1. clean Ru(0001), surface Ru atom (bonded to 9 Ru, and to Cl of the adsorbate; level with the adsorbate-free surface's top heavy atom; one of 8 alike) beside the adsorbed product of the step MoCl4* → MoCl3* + Cl* (earlier: MoCl5 dissociates at its bond to Cl), 0.99 nm⁻² coverage: r2SCAN+rVV10 (remark: the product may have lower forms) shortest bond length Ru-Ru 2.58 Å, longest bond length Ru-Ru 2.72 Å, bond length Ru-Cl (to the adsorbate) 2.72 Å
2. InGaZnO4 (amorphous), O atom (bonded to 2 In, 1 Ga and 1 Zn; 2.89 Å from the defect) at interstitial H (charge -1; as H on metal; nearest metals Ga at 1.8 Å, In at 1.9 Å, Ga at 2.7 Å, Zn at 3.0 Å and In at 3.1 Å): r²SCAN (remark: such values missed their lab check; a learned potential made the glass; usually not the lowest form at this charge) quadrupole coupling C_Q of ¹⁷O 3.51 MHz, field-gradient asymmetry η 0.43
3. tetragonal P42/nmc Hf0.5Zr0.5O2 with Sc substituting 12.5% of the cation sites and charge-compensating vacancies on 3.12% of the O sites, stress-free, Hf14Zr14Sc4O62 SQS supercell, one configuration: r2SCAN+rVV10 (remark: not checked against measurements) calculated band gap (counting any defect levels) 4.56 eV
4. anatase TiO2 with 1 Ti replaced by Sn in a supercell of 8 formula units, P-42m phase, (001) film, biaxial strain of -2%: r2SCAN+rVV10 (remark: not checked against measurements; its symmetry isn't settled) mean bond length of Ti 1.934 Å, shortest bond of Ti 1.881 Å, effective coordination number of Ti 5.9, largest displacement of Ti from its ideal site 0.06 Å, mean bond length of Sn 2.020 Å, shortest bond of Sn 1.991 Å
5. Mo (Im-3m), P at a substitutional site (PMo): PBEsol + defect scattering theory residual resistivity in the dilute limit 6.26 μΩ cm per at.%
6. clean Si0.5Ge0.5(001)-2×1, band of the Si-Si stretch of SiH3 bonded to Si (mixed with the motion of the slab's own bonds; one mode per cell) at the reacting site after the step SiH4(g) → SiH3* + H* (at the two atoms of one dimer (bare Si and bare Si)), 2.5 nm² cell: rev-vdW-DF2 (remark: not checked against measurements; the product may have lower forms) infrared intensity (per cell, field normal to the surface) 0.2 km/mol
7. a free-standing (111) film of 3 cation layers cut from cubic P-43m HfO2, bare, held to its symmetry: r2SCAN+rVV10 (remark: not checked against measurements; keeps its phase only while its symmetry is held) surface stress along the cell's 7.16 Å edge (positive if tensile) 6.04 N/m, surface stress perpendicular to the cell's 7.16 Å edge (positive if tensile) 6.03 N/m, magnitude of the shear surface stress along the cell's 7.16 Å edge 0.01 N/m
8. isolated system of one neutral silver atom and one neutral tin atom, state: lowest found, energy reference: free atoms: scalar-relativistic r2SCAN (remark: not checked against measurements) interaction energy (0.35 Å apart) 8937.1 eV, interaction energy (0.4 Å apart) 6175.1 eV, interaction energy (0.45 Å apart) 4469.1 eV, interaction energy (0.5 Å apart) 3330.6 eV, interaction energy (0.6 Å apart) 1897.9 eV, interaction energy (0.7 Å apart) 1089.8 eV
9. transition state of the gas-phase reaction MoOF4 + SiH3NHSiH3 → MoO(N(SiH3)2)F3 + HF, singlet path; second reactant: a molecular model of an imide bridge; surface modeled: silicon nitride: ωB97X-V magnitude of the imaginary frequency 733 cm-1, total Hirshfeld charge on the first reactant's atoms -0.01 e
10. amorphous SiO2 with 4.1 OH per nm², (benzene)(1,3-cyclohexadiene)ruthenium adsorbed, 1.45 nm² cell: r2SCAN+rVV10 (remark: one patch of a glass that a learned potential made; the slab has a lower form) shortest distance from the molecule's C to the surface's H 2.11 Å, net Bader charge of the adsorbed molecule 0.08 e
11. Ge-Ge bond-breaking attack of HF2⁻(aq) on the Ge(GeH3)F2-GeH3 cluster model of germanium, extra explicit waters: 3, etchant: 1 M, mechanism: associative: r2SCAN-D4/SMD//B3LYP-D4 (remark: this method missed its lab check; the vibrations don't confirm a saddle) Gibbs energy of the second transition state relative to the separated reactants (Ge-F forms, Ge-Ge breaks and H transfer, 25 °C) 125.6 kJ/mol
12. SiH4 adsorbed on a β-Si3N4(0001) surface terminated with 6.0 OH nm⁻² and 6.0 NH nm⁻², adsorbed as the whole molecule, 0.67 per square nanometre: RPBE-D3//r2SCAN+rVV10 (remark: not checked against measurements; the surface is metastable, as it has a lower form) adsorption energy (negative if bound) -0.26 eV
13. clean Rh(111), Se atom (bonded to 2 H, and to Rh of the surface) of intact adsorbed H2Se, 1.01 nm⁻² coverage: PBEsol ΔSCF on r2SCAN+rVV10 geometries (remark: not checked against measurements; at best metastable, as a reacted form is lower) core-level Se 3d5/2 binding-energy shift (relative to Se bonded to 2 H in gaseous H2Se, after adding the adsorbate-free surface's work function) -1.16 eV
14. gaseous PbF4, name: lead tetrafluoride: CCSD(T)//ωB97X-D3(BJ) (remark: not checked against measurements) vertical ionization energy 14.97 eV, adiabatic ionization energy 13.77 eV, vertical electron affinity 3.17 eV, adiabatic electron affinity 3.85 eV, anion vertical detachment energy 4.67 eV
15. Sr3Ti2O7:Zr (Ruddlesden-Popper structure, 2 Zr in place of Ti per 2 f.u.), lowest arrangement found, stress-free, space group P21, the ideal Ruddlesden-Popper cell's axes a ≤ b: PBEsol (remark: the same calculation in r2SCAN+rVV10 missed its lab check; functionals disagree on whether it's polar) soft-mode frequency along a 59 cm-1, soft-mode frequency along b 59 cm-1, soft-mode frequency along c 140 cm-1, soft-mode share of the ionic permittivity along a 0.17, soft-mode share of the ionic permittivity along b 0.17, soft-mode share of the ionic permittivity along c 0.11
16. the aqueous equilibrium [GeF2(OH)2(H2O)2] + HF ⇌ [GeF3(OH)(H2O)2] + H2O: r2SCAN-D4/SMD//B3LYP-D4 with no outer waters (remark: not checked against measurements, and ωB97M-V/SMD's mean absolute error on binding constants is 8.1 log units) log10 of the equilibrium constant at 25 °C 6.9
17. TiSi2 (Fddd), Mg on Si's site, with a the shortest axis and c the longest: PBEsol + defect scattering theory (remark: not checked against measurements) residual resistivity in the dilute limit (averaged over directions) 13.2 μΩ cm per at.%
18. gaseous As(OMe)3, name: trimethoxyarsine: binary-encounter-Bethe (BEB) theory on Hartree-Fock orbitals with an ωB97M-V threshold (remark: not checked against measurements) peak total electron-impact ionization cross section 15.6 Å², electron energy at the peak of the ionization cross section 84 eV
19. N vacancy near the Si3N4/Al0.25Ga0.75N interface, polar faces of Al0.25Ga0.75N, 1.5 Å into the amorphous Si3N4 from interface 1, the metal face, (0001), of Al0.25Ga0.75N against Si3N4, total charge +2, reaction: H in the N vacancy → the vacancy + H on a nearby anion: r2SCAN + transition-state theory with a kT/h prefactor (remark: one path at one site in one model; not checked against measurements) log10 of the zero-point-corrected forward rate per second (at 125 °C) -3.5, log10 of the zero-point-corrected forward rate per second (at 400 °C) 3.4, log10 of the zero-point-corrected reverse rate per second (at 125 °C) -13.0, log10 of the zero-point-corrected reverse rate per second (at 400 °C) -2.2
20. the gas-phase dissociation AlH(SiH3) → Al(SiH3) + H: PBE0-D3(BJ)//ωB97X-D3(BJ) (remark: not checked against measurements) bond dissociation energy at 0 K 2.20 eV
21. aqueous [Cu(C2H6O2)(H2O)5]²⁺, octahedral, doublet, ligand bound by 1 alcohol OH, protonated at alcohol O and coordinated alcohol O; ligand, in any protonation state: ethylene glycol: B3LYP-D4/C-PCM with no outer waters bond length from Cu to the ligand's alcohol OH 2.354 Å, shortest bond length from Cu to water 2.019 Å, longest bond length from Cu to water 2.296 Å
22. CH3I(ads) → CH3(ads) + I(ads) on the W(110) surface: harmonic transition-state theory on r2SCAN+rVV10//rev-vdW-DF2 (remark: the same calculation in rev-vdW-DF2 missed its lab check on barriers) log10 of the forward rate constant in s⁻¹ (200 °C) 10.7, log10 of the forward rate constant in s⁻¹ (300 °C) 11.1, log10 of the forward rate constant in s⁻¹ (400 °C) 11.4, log10 of the backward rate constant in s⁻¹ (300 °C, per site at unit coverages) -10.0, log10 of the reaction probability per collision from the gas (300 °C) 0.0
23. gas-phase reaction MoCl5 + Si(OCH3)(OSiH3)3 → Mo(OSi(OSiH3)3)Cl4 + CH3Cl, second reactant: a molecular model of a methoxy group; surface modeled: silica: transition-state theory with Eckart tunneling on r2SCAN-D4//ωB97X-D3(BJ) (remark: not checked against measurements) log10 of the rate constant in cm³ molecule⁻¹ s⁻¹ (100 °C, high-pressure limit) -36.6, log10 of the rate constant in cm³ molecule⁻¹ s⁻¹ (200 °C, high-pressure limit) -32.4, log10 of the rate constant in cm³ molecule⁻¹ s⁻¹ (300 °C, high-pressure limit) -29.7, log10 of the rate constant in cm³ molecule⁻¹ s⁻¹ (400 °C, high-pressure limit) -27.7
24. PtPb2 (I4/mcm), after r2SCAN structural relaxation: HSE06 + Boltzmann transport with a constant mean free path (remark: not checked against measurements) transverse orbital magnetoresistance Δρ/ρ (averaged over three axes, with field times mean free path at 100 T nm) 2.9 %, transverse orbital magnetoresistance Δρ/ρ (averaged over three axes, with field times mean free path at 1000 T nm) 70 %, longitudinal orbital magnetoresistance Δρ/ρ (averaged over three axes, with field times mean free path at 100 T nm) 1.8 %, longitudinal orbital magnetoresistance Δρ/ρ (averaged over three axes, with field times mean free path at 1000 T nm) 29 %